Simulation summary

r²SCAN+U gives NiGeF6 [P-31c] a rigidity modulus of 44.4 GPa, a tensile modulus of 107 GPa, a ν of 0.21, a ρ_calc of 4.59 g/cc, a K of 59.1 GPa and a universal anisotropic index of 0.61.